At the OFR2 level, In substituting for Bi in Zr6Bi2As [P31m] (1 in 6) shows a near-Fermi-level density of states (DOS, window half-width ≈ 0.4 eV) of 0.732 states/eV per atom.
According to r2SCAN, CoCuIn2 [P6/mmm] has an a of 5.248 Å and a c of 9.027 Å.